Computed values

Formula; Symmetry; Method; Resistivity–mean free path product along the worst axis [×10⁻¹⁶ Ω m²]
Al2Ag10Sr; Fmmm; r2SCAN; 18.8
Al4AuPd3Y2; P-4m2; r2SCAN; 16.0